compound	symmetry	functional	remark	ΔE$_f$ [eV/atom]
Bi$_2$CuZr$_6$	P$\bar{6}$2m	rev-vdW-DF2	doubtful: it includes the strain energy of another functional's geometry	-0.3
MgZnPbTiO6	R3	LDA	doubtful: it includes the strain energy of another functional's geometry	-2.3